Task: estimate the r²SCAN result for hexagonal ZrReSi (space group P-62m, no. 189).
Answer: shear modulus 139 GPa and Young's modulus 344 GPa

Task: estimate the r2SCAN+rVV10 result for Hg3Au2S4 (space group C2/c).
Answer: volume 24 Å³/atom

Q: What does the RPA on the volume (on PBEsol's orbitals) give for tetragonal Li2BaSe2 (space group I4/mmm, no. 139)?
A: The volume by the RPA is 22.68 Å³ per atom.

Q: What does GGA-PBEsol give for tetragonal SrSm2BeO5 (space group I4/mcm, no. 140)?
A: The PBEsol gap of the bands other than f, at the valence in the Hubbard-I limit is 3.9 eV.

Task: estimate the GGA-PBE result for CrSnS2Cl (space group Pnma).
Answer: calculated least direct gap 0.43 eV

Q: What does r²SCAN give for trigonal Ba2Pb2Al2O7 (space group P-3, no. 147)?
A: The calculated band gap is 3.4 eV.

Q: What does r²SCAN give for hexagonal LuIr3Be2 (space group P6/mmm, no. 191)?
A: The bulk modulus is 192 GPa.

Q: What does r2SCAN+rVV10 give for orthorhombic UO2Cl (space group Pmma, no. 51)?
A: The formation energy is -3.1 eV/atom.
In the lab, UO2Cl (phase not stated) shows a formation enthalpy of -1171.1 kJ/mol (298.15 K).

Task: estimate the r2SCAN+U result for monoclinic FeOF (space group P21/c, no. 14).
Answer: largest atomic moment 3.84 μB, magnetisation 0.00 T and lead of parallel spins over the best other order -246 meV per magnetic atom
In experiments on FeOF (tetragonal, P42/mnm), the ordered moment is 4.8 μB (for Fe, neutron diffraction).

Q: What does r²SCAN give for tetragonal Cs2Tl2Al3F13 (space group P4/mmm, no. 123)?
A: The density is 5.45 g/cm³, the energy above competing phases is 37 meV/atom and the cohesive energy is 4.72 eV/atom.

Q: What does r²SCAN give for orthorhombic NbCuBe4 (space group Cmmm, no. 65)?
A: The density is 5.26 g/cm³, the cohesive energy is 4.42 eV/atom and the states at Fermi level is 0.32 per eV per atom.

Task: estimate the r2SCAN+U+rVV10 fit to orders result for orthorhombic Fe3VO6 (space group Pna21, no. 33) (transition: Curie).
Answer: Curie-Weiss temperature by the fit to orders -1142 K

Q: What does r²SCAN give for rhombohedral Na2MnCl6 (space group R-3, no. 148)?
A: The density is 2.46 g/cm³ and the cohesive energy is 3.03 eV/atom.

Q: What does r²SCAN give for triclinic LiCaC2N (space group P1, no. 1)?
A: The volume is 12 Å³/atom.

Q: What does r²SCAN give for cubic Cr2RuGe (space group F-43m, no. 216)?
A: The shear modulus is 62 GPa and the Young's modulus is 164 GPa.

Task: estimate the r2SCAN+rVV10 result for orthorhombic TlAgTe (space group Pnma, no. 62).
Answer: net magnetic moment 0.0 μB/atom

Q: What does r²SCAN give for monoclinic Y3Pd2Zn2Si4 (space group C2/m, no. 12)?
A: The density is 6.12 g/cm³, the energy above competing phases is -6 meV/atom, the cohesive energy is 4.68 eV/atom and the states at Fermi level is 0.23 per eV per atom.

Task: estimate the r2SCAN+U result for orthorhombic Sr5Co2Fe2O11 (space group Aea2, no. 41).
Answer: largest atomic moment 3.72 μB, magnetisation 0.00 T and lead of parallel spins over the best other order -211 meV per magnetic atom

Task: estimate the r²SCAN result for tetragonal RbSrTe4 (space group P4/nbm, no. 125).
Answer: density 4.87 g/cm³, energy above competing phases 43 meV/atom, cohesive energy 2.95 eV/atom and states at Fermi level 0.22 per eV per atom

Task: estimate the r²SCAN result for rhombohedral Mg2InCr3S8 (space group R-3m, no. 166).
Answer: density 3.46 g/cm³, energy above competing phases 18 meV/atom and cohesive energy 4.03 eV/atom

Q: What does r²SCAN give for tetragonal BaVHO2 (space group P4/mmm, no. 123)?
A: The volume is 12 Å³/atom.

Task: estimate the r²SCAN result for K2PtAs2 (space group Cmcm) (no spin).
Answer: volume 28 Å³/atom

Task: estimate the r²SCAN result for orthorhombic CaAu3Ge2 (space group Imma, no. 74).
Answer: calculated band gap 0.0 eV

Q: What does r2SCAN+rVV10 give for triclinic ZrRuCl8 (space group P-1, no. 2)?
A: The density is 3.04 g/cm³, the energy above competing phases is 55 meV/atom and the cohesive energy is 3.74 eV/atom.